Calculations on argon in an interstitial position in cubic AuAl2 (purple plague) (space group Fm-3m) (energetically most favorable site, chemical potential taken from gaseous Ar) with RPBE on rescaled r²SCAN geometries (remark: not checked against measurements) yield a solution energy (without zero-point energy) of 6.26 eV and a solution energy (with zero-point energy from r2SCAN) of 6.30 eV.

With RPBE on r²SCAN geometries, we obtain for Si_i in amorphous Ru50Zr50 (seeded in the largest open-volume sites and relaxed, site-averaged) (remark: not checked against measurements; a learned potential made the glass) a solution energy (against bulk Si) of -1.18 eV.

Calculations on the bound P–vacancy pair, with the vacancy on the Ti site, in cubic TiN (titanium nitride) (space group Fm-3m) (vacancy creation plus P insertion beside 3 N, PH3 dissociating to supply P and give off H2, removed Ti at the pure element's chemical potential) with PBEsol on rescaled r²SCAN geometries (remark: not checked against measurements) yield a solution energy (without zero-point energy) of 5.72 eV and a solution energy (with zero-point energy from r2SCAN) of 5.55 eV.

Calculations on one Kr atom in amorphous phase of InGaZnO4 (lowest-energy site in one cell, centered 2.12 Å from the nearest atom of the pristine glass, shortest contact Kr–Zn 2.74 Å) with r²SCAN+rVV10 (remark: not checked against measurements; a learned potential made the glass; bonds of the glass change) yield a solution energy (from the free gas, negative if bound) of 1.03 eV and a zero-point correction to the solution energy of 0.02 eV.